[DFT-PBEsol] Mn diffusion along the coincidence interface of Cu(111) with N-terminated wurtzite AlN(000-1), surface cell ratio 13:9, misorientation 13.9°, ε1 = -2.2% and ε2 = -2.2% in AlN (remark: the same calculation in r2SCAN missed its lab check; an idealized interface; may depend on the cell's width; the cell's two interfaces act on each other across the thin layer): energy penalty for Mn as an interstitial or interstitialcy relative to its most stable state there = 0.15 eV